Computed values

[PBEsol+SOC] Y2Co5As2 (space group P4/mmm, tetragonal), lattice parameters set to Y2Co5P2 values: mean density of states in a window of roughly ±0.2 eV centred on EF = 0.722 states/eV per atom, highest spin moment of any atom = 0.438 Bohr magnetons, highest atom-resolved orbital moment mL in absolute value = 0.032 Bohr magnetons
[DFT-r2SCAN] In2Bi3Sb (space group P-6m2, hexagonal), under uniaxial strain of -4.5% in the [0001] direction, other dimensions fixed (remark: doubtful: the k-mesh, or the interpolation on it, may be too coarse): mean density of states in a window of roughly ±0.2 eV centred on EF = 0.457 states/eV per atom, E_strain = 20.29 meV atom⁻¹, axial stress under uniaxial loading (tensile positive) = -5.616 GPa
[DFT-HSE06] Sc2OsPd (space group P4/mmm, tetragonal), lattice parameters set to Sc2OsNi values: mean density of states in a window of roughly ±0.2 eV centred on EF = 0.224 states/eV per atom, Voigt–Reuss–Hill shear modulus = 84.17 GPa, E_VRH = 219.0 GPa, second-order elastic constant C11 = 314.9 GPa, second-order elastic constant C12 = 127.4 GPa, second-order elastic constant C13 = 117.3 GPa
[DFT-HSE06] SmRhP (space group I41md, tetragonal), lattice parameters set to LaRhP values: mean density of states in a window of roughly ±0.2 eV centred on EF = 0.518 states/eV per atom, spin polarization near EF = 22.13 %, highest spin moment of any atom = 5.213 Bohr magnetons
[DFT (LDA)] HfIr6Sn (space group P4/mmm, tetragonal): mean density of states in a window of roughly ±0.2 eV centred on EF = 0.772 states/eV per atom
[DFT-HSE06] NiAs-type CrS (space group P63/mmc), on the lattice of TiS: mean density of states in a window of roughly ±0.2 eV centred on EF = 0.401 states/eV per atom, spin polarization near EF = 41.25 %, highest spin moment of any atom = 3.630 Bohr magnetons [lab value: unstrained CrS (C2/c): ordered moment = 3.4 μB (for Cr, 77 K)]
[rMS-RPBEl] cubic Laves phase TaCr2: mean density of states in a window of roughly ±0.2 eV centred on EF = 0.932 states/eV per atom
[rMS-RPBEl] Ti2CrMo (space group P4/mmm): mean density of states in a window of roughly ±0.2 eV centred on EF = 1.023 states/eV per atom, avg. Fermi velocity vF = 3.493 10⁵ m/s, spin polarization near EF = -22.41 %, highest spin moment of any atom = 2.592 Bohr magnetons
[WC] Cu2HgGeSeTe3 (space group Cm, monoclinic), biaxially strained by +2.4% in the (001) plane, cell otherwise fixed: mean density of states in a window of roughly ±0.2 eV centred on EF = 0.079 states/eV per atom
[PBEsol+SOC] CoNiAl (space group P3m1): mean density of states in a window of roughly ±0.2 eV centred on EF = 1.015 states/eV per atom, highest spin moment of any atom = 1.716 Bohr magnetons, highest atom-resolved orbital moment mL in absolute value = 0.094 Bohr magnetons
[DFT-PBEsol] WIrCoCu (space group F-43m): mean density of states in a window of roughly ±0.2 eV centred on EF = 0.592 states/eV per atom, avg. Fermi velocity vF = 2.680 10⁵ m/s, spin polarization near EF = 53.63 %, highest spin moment of any atom = 0.933 Bohr magnetons
[WC] VHf2TaSi4 (space group Pmmm), at 3 GPa: mean density of states in a window of roughly ±0.2 eV centred on EF = 0.508 states/eV per atom
[SCAN] PdTaF6 (space group Fm-3m, cubic), P = 6 GPa (remark: doubtful: the average over energy may be far from the value at the Fermi level itself, and can even change the other way): mean density of states in a window of roughly ±0.2 eV centred on EF = 0.909 states/eV per atom
[N12] In2ZnN (space group Cmcm, orthorhombic), under uniaxial strain of +1.5% in the [100] direction: mean density of states in a window of roughly ±0.2 eV centred on EF = 0.219 states/eV per atom
[rev-vdW-DF2] InBi (space group P-6m2), +1% uniaxial strain along [0001] (remark: doubtful: the k-mesh, or the interpolation on it, may be too coarse): mean density of states in a window of roughly ±0.2 eV centred on EF = 0.540 states/eV per atom
[DFT-r2SCAN] CrMnCo4Al2 (space group P4/mmm, tetragonal): mean density of states in a window of roughly ±0.2 eV centred on EF = 0.655 states/eV per atom, spin polarization near EF = 73.20 %, Voigt–Reuss–Hill shear modulus = 112.5 GPa, E_VRH = 285.1 GPa, second-order elastic constant C11 = 390.9 GPa, second-order elastic constant C12 = 64.24 GPa
[DFT (LDA)] A15 Mo3Al, under uniaxial strain of +2% in the [111] direction: mean density of states in a window of roughly ±0.2 eV centred on EF = 0.467 states/eV per atom, E_strain = 5.242 meV atom⁻¹, axial stress under uniaxial loading (tensile positive) = 5.550 GPa
[DFT-HSE06] NbO2 (space group Fm-3m, cubic) (remark: doubtful: a missing or small moment may come from starting with too little spin, or none): mean density of states in a window of roughly ±0.2 eV centred on EF = 0.855 states/eV per atom, avg. Fermi velocity vF = 2.429 10⁵ m/s, energy difference ΔE with respect to the I41/a phase = 352.2 meV atom⁻¹
[OFR2] VRuCrPt (space group Pmmm): mean density of states in a window of roughly ±0.2 eV centred on EF = 0.957 states/eV per atom, avg. Fermi velocity vF = 4.035 10⁵ m/s
[WC] Co3Pt (space group P-6m2, hexagonal): mean density of states in a window of roughly ±0.2 eV centred on EF = 0.918 states/eV per atom, avg. Fermi velocity vF = 3.354 10⁵ m/s, spin polarization near EF = -63.42 %, highest spin moment of any atom = 1.735 Bohr magnetons
[LDA+SOC] CV2 (space group P-3m1, trigonal): mean density of states in a window of roughly ±0.2 eV centred on EF = 0.568 states/eV per atom, avg. Fermi velocity vF = 2.090 10⁵ m/s
[DFT (LDA)] VCu (space group Pm-3m, cubic): mean density of states in a window of roughly ±0.2 eV centred on EF = 1.103 states/eV per atom, avg. Fermi velocity vF = 2.182 10⁵ m/s
[DFT-r2SCAN] Hf4N3 (space group C2/m), -2% biaxial strain in the (001) plane: mean density of states in a window of roughly ±0.2 eV centred on EF = 0.340 states/eV per atom, E_strain = 14.46 meV atom⁻¹, direction-averaged in-plane stress σip (positive for tension) = -9.017 GPa
[DFT-HSE06] IrSn2 (space group Fm-3m, cubic): mean density of states in a window of roughly ±0.2 eV centred on EF = 0.363 states/eV per atom, avg. Fermi velocity vF = 8.896 10⁵ m/s